Calculated properties

Compound & Space group & Functional & Formation energy per atom [eV/atom] \\
\hline
tetragonal LuNi$_{2}$Si$_{2}$ & I4/mmm, no. 139 & PBE & -0.82 \\
hexagonal MnRhP & P$\bar{6}$2m, no. 189 & r²SCAN & -0.74 \\
CoO6ReSr2 & P2_1/c & r²SCAN & -2.34 \\
ReAlGe & P4/mmm & r²SCAN & -0.22 \\
trigonal Bi$_{2}$HgTe$_{4}$ & P3m1, no. 156 & r2SCAN+rVV10 & -0.20 \\
tetragonal InMo$_{4}$O$_{6}$ & P4/mbm, no. 127 & r²SCAN & -1.74 \\
AgNiCl3 & R-3c & r2SCAN+rVV10 & -0.89 \\
hexagonal LaCo$_{2}$Zn$_{3}$ & P6/mmm, no. 191 & PBE & -0.16 \\